DFT results

A neutral Zn antisite on the Cd site (site 1 of 3) in Cd3O7Zn4 (R3m, no. 160) (42-atom cell, from the pure elements) was studied in r²SCAN, where its formation energy equals -1.08 eV.
a CaClCs2I3(010) slab (Immm, no. 71) (12.1 Å film) was studied in vdW-DF-C09 (remark: doubtful: it includes the strain energy of another functional's geometry), where its surface formation energy equals 0.25 J/m².
Within r²SCAN, a Sr atom occupying a Ca lattice site in rubidium calcium hydride (RbCaH3) (Pm-3m, no. 221) (1 in 8) is found to have a lattice parameter a of 4.552 Å, an average of the 6 shortest interatomic distances from the doping site of 2.358 Å and a change in average atomic volume of 2.470 %.
A Ba atom occupying a Sr lattice site (next to 6 P and 8 Pd) in P3Pd3Sr2 (Immm, no. 71) (1 in 8) was studied in r2SCAN+D3(BJ), where its density of states N(E) averaged over approximately EF ± 0.4 eV equals 0.346 states/eV per atom.
Within GGA-PBEsol, a CoTi3(100) slab (Imm2, no. 44) (4.3 Å film) is found to have a ⟨dNN⟩ of 2.386 Å, a slab thickness between the outermost nuclei of 3.098 Å and a shortest interatomic distance d_min of 2.310 Å.
Within GGA-PBEsol, a Br4InK3(100) slab (I4/mmm, no. 139) (9.8 Å film) is found to have a valence band maximum below the vacuum level of 4.52 eV.
a CdO2Zn(010) slab (Cmc2_1, no. 36) (12.6 Å film) was studied in r2SCAN+SOC (remark: doubtful: it includes the strain energy of another functional's geometry), where its surface formation energy equals 1.24 J/m².
a CoSc5(110) slab (C2/m, no. 12) (12.4 Å film) was studied in HSE, where its density of states N(E) averaged over approximately EF ± 0.2 eV equals 0.830 states/eV per atom.
Within GAM, the (100) surface of In5AsSb4 (I-4) (15.2 Å film) (remark: doubtful: it includes the strain energy of another functional's geometry) is found to have a surface formation energy of 0.43 J/m².
A neutral Ca vacancy (7-fold site) in Al4Ca5 (C2/m, no. 12) (36-atom cell, Al-rich) was studied in r2SCAN+rVV10 (remark: doubtful: it includes the strain energy of another functional's geometry), where its formation energy equals 2.23 eV.
an Al2Fe8Si(100) slab (C2/m, no. 12) (10.0 Å film) was studied in PET-OMat-S (machine-learned potential), where its surface formation energy equals 2.34 J/m².
C3Hf3N2Ti2 (R3m, no. 160) was studied in r2SCAN+SOC, where its density of states N(E) averaged over approximately EF ± 0.4 eV equals 0.242 states/eV per atom.
SrCaCoMoO6 (I-4) was studied in MS-PBEl (remark: doubtful: it includes the strain energy of another functional's geometry), where its energy relative to the composition-weighted average of Sr2CoMoO6 and Ca2CoMoO6 in their I4/m forms equals 6.524 meV/atom.
Within BEEF-vdW, Fe3PtNi2 (Pmma) is found to have a density of states N(E) averaged over approximately EF ± 0.4 eV of 0.728 states/eV per atom, an electron spin polarization in an energy window around EF of -44.19 % and a maximum local spin moment of 2.775 μ_B.
Within optB88-vdW, a Ti atom occupying a Sc lattice site in LaMgPd4Sc2 (R-3m, no. 166) (1 in 8) is found to have a density of states N(E) averaged over approximately EF ± 0.4 eV of 0.677 states/eV per atom.
Within HSE, an InLaMgZn(110) slab (F-43m, no. 216) (12.8 Å film) (remark: doubtful) is found to have an E_vac − EF of 3.67 eV.
A Mo atom occupying a Cr lattice site in CrRh3 (Pm-3m, no. 221) (1 in 8) was studied in PET-OMat-S (machine-learned potential), where its energy of substitution equals -0.41 eV.
Within GGA-PBEsol, AsC2Hf4Te (P-6m2, no. 187) is found to have a density of states N(E) averaged over approximately EF ± 0.2 eV of 0.296 states/eV per atom, a Hill shear modulus of 113.0 GPa, a Hill-averaged Young's modulus of 277.3 GPa, an elastic stiffness c11 of 285.5 GPa, an elastic stiffness c12 of 90.94 GPa and an elastic stiffness c13 of 114.6 GPa.
Within r²SCAN, Y8Ni4AlGa3 (I4/mmm) is found to have a formation enthalpy of -0.48 eV/atom.
a BaMnO6Pt(11-20) slab (P312, no. 149) (5.1 Å film) was studied in HSE (remark: doubtful: the cells may be in different spin or electronic states, so their differences needn't come from the stated change), where its electron affinity equals 5.31 eV.
A neutral Ni vacancy in Al5Ni (I4/mcm, no. 140) (48-atom cell, Ni-rich) was studied in LDA (remark: doubtful: it includes the strain energy of another functional's geometry), where its formation energy equals 2.79 eV.
Within r2SCAN+D3(BJ), a neutral Ti vacancy in CuMoTi2 (Fm-3m, no. 225) (32-atom cell) is found to have a density of states N(E) averaged over approximately EF ± 0.4 eV of 0.738 states/eV per atom.
Within HSE, an Au2Cu2Sn(100) slab (P4/mbm, no. 127) (13.8 Å film) (remark: doubtful) is found to have an E_vac − EF of 4.30 eV.
As measured, ZnGeAs2 (I-42d) has a transverse speed of sound of 2.73 km/s and a Debye temperature of 263 K (from elastic constants). chalcopyrite zinc germanium diarsenide was studied in GGA-PBEsol, where its elastic stiffness c44 equals 52.07 GPa, its Poisson's ratio νH in the Hill approximation equals 0.256, its longitudinal wave velocity of the polycrystalline aggregate equals 4.779 km/s, its transverse elastic wave velocity in the polycrystal equals 2.739 km/s and its Debye temperature derived from elastic moduli equals 321.1 K.
A neutral Mo antisite on the Ta site (next to 2 Mo and 6 W) in MoTa3W2 (Cmmm, no. 65) (36-atom cell) was studied in r²SCAN, where its density of states N(E) averaged over approximately EF ± 0.4 eV equals 0.679 states/eV per atom.
Within optB88-vdW, Sb substituting for Nb (site 3 of 3) in HfNb3CN2 (C2) (1 in 15) is found to have a density of states N(E) averaged over approximately EF ± 0.4 eV of 0.409 states/eV per atom.
Within rVV10, an ultrathin sheet of InNbO3 (R-3, no. 148) (4 layers) is found to have a cleaving energy of 0.36 J/m².
Within HSE, a NiO5Ti2(001) slab (Cmcm, no. 63) (9.8 Å film) is found to have a maximum local spin moment of 1.724 μ_B.
A Sb atom occupying a Mo lattice site (site 1 of 2) in Mo2S8SnV (P3m1, no. 156) (1 in 6) was studied in SOGGA, where its density of states N(E) averaged over approximately EF ± 0.4 eV equals 0.303 states/eV per atom, its electron spin polarization in an energy window around EF equals -15.62 %, its net spin magnetization integrated over the cell equals 2.253 μ_B and its maximum local spin moment equals 0.747 μ_B.
A (100) thin film of InMgPt2 (about 8 Å thick ({110} on the underlying tetragonal axes), with Al for the outermost In) was studied in HSE, where its calculated energy gap equals 0.00 eV.
An ultrathin sheet of Mo2Se3Te (P2/m, no. 10) (1 layer) was studied in rev-vdW-DF2, where its cleaving energy equals 0.36 J/m².
Fe2Si4Zr3 (C2/m, no. 12) was studied in GGA-PBEsol, where its K0 equals 171 GPa.